Calculated properties

Mo interstitial in hydrogenated amorphous silicon carbonitride (a-SiCN:H, 39 at.% H), q = +1, EF = Eg/2 above the VBM, average of the lowest-energy sites of all cells; HSE06 on r²SCAN geometries (remark: not checked against measurements; the glass is a bond-switching model; the glass settled further in some cells); insertion energy relative to an isolated Mo atom -1.82 eV
an extra Zn atom in organosilicate glass (SiCOH) with one methyl group to each Si, charge +2, Fermi level at mid-gap, mean over cells' lowest sites; DD-PBE0 on r²SCAN geometries (remark: not checked against measurements; the glass is a bond-switching model); insertion energy relative to an isolated Zn atom 1.41 eV
TiN (Fm-3m), interstitial W; RPBE on r²SCAN geometries (remark: not checked against measurements); solution energy of W relative to bulk W 10.87 eV
a-SiOₓ with x = 1.75 and one extra Zn atom, charge state 0, averaged over the lowest-energy site in each cell; r²SCAN+rVV10 on r²SCAN geometries (remark: not checked against measurements; the glass is a bond-switching model); solution energy relative to bulk Zn 1.31 eV; insertion energy relative to an isolated Zn atom -0.37 eV
an extra Ru atom in amorphous Ta2O5, charge +1, Fermi level at mid-gap, mean over cells' lowest sites; HSE06 on r²SCAN geometries (remark: not checked against measurements; a learned potential made the glass); insertion energy relative to an isolated Ru atom -3.94 eV
Os (osmium) (P63/mmc), O at an interstitial site (O_i), energetically preferred site, O with 4 neighboring Os, referenced to O2 gas; r2SCAN (remark: this method missed its lab check on heats of solution); solution energy without ZPE correction 2.54 eV; ZPE-corrected solution energy 2.62 eV
V (vanadium metal) (Im-3m), H at a vacancy trap site, H neighboring 5 V, incl. vacancy formation, μ_H from H2(g); r2SCAN (remark: not checked against measurements; run without spin, though r2SCAN would give the crystal moments); solution energy without ZPE correction 1.81 eV; ZPE-corrected solution energy 1.86 eV
CuAl2 (copper dialuminide) (I4/mcm), Fe replacing Al (Fe_Al), rich limits from the elemental reference phases or the onset of spontaneous vacancy formation, neglecting secondary compound phases; r2SCAN (remark: not checked against measurements); solution energy of Fe under Cu-rich conditions, relative to bulk Fe 0.53 eV; solution energy of Fe under Al-rich conditions, relative to bulk Fe 0.77 eV
IrAl (Pm-3m), F trapped at a vacancy of Al, F next to 8 Ir and 6 Al, including the vacancy's formation, F taken from HF with release of H2, removed Al referred to the pure element; r2SCAN (remark: not checked against measurements; the real crystal is probably full of vacancies, unlike this ideal one); solution energy without ZPE correction 4.30 eV; ZPE-corrected solution energy 4.22 eV
TiAl (P4/mmm), C trapped at a vacancy of Al, C next to 4 Ti and 1 Al, including the vacancy's formation, C taken from diamond, removed Al referred to the pure element; RPBE on rescaled r²SCAN geometries (remark: not checked against measurements; run without spin, though r2SCAN would give the crystal moments); solution energy without ZPE correction 1.85 eV
excess La atom dissolved in methylated organosilicate (SiCOH), one –CH3 per Si, charge state 0, averaged over the lowest-energy site in each cell; PBEsol on r²SCAN geometries (remark: not checked against measurements; the glass is a bond-switching model); solution energy relative to bulk La 1.32 eV; insertion energy relative to an isolated La atom -3.42 eV
Ru interstitial in hydrogenated amorphous silicon carbonitride (a-SiCN:H, 39 at.% H), q = -1, EF = Eg/2 above the VBM, average of the lowest-energy sites of all cells; r2SCAN (remark: not checked against measurements; the glass is a bond-switching model); solution energy relative to bulk Ru 2.79 eV; insertion energy relative to an isolated Ru atom -3.48 eV